First-principles data

Q: What does r2SCAN+U give for monoclinic Li3Fe2O6 (C2/m)?
A: The ⟨q_Bader⟩(Li) is 0.90 e, the ⟨q_Bader⟩(Fe) is 1.97 e and the ⟨q_Bader⟩(O) is -1.11 e.

Q: What does r2SCAN+rVV10 give for rhombohedral Rb4NaNp3Se8 (R-3m)?
A: The magnetisation μ0M is 0.23 T and the Fermi-level spin polarization is 100 %.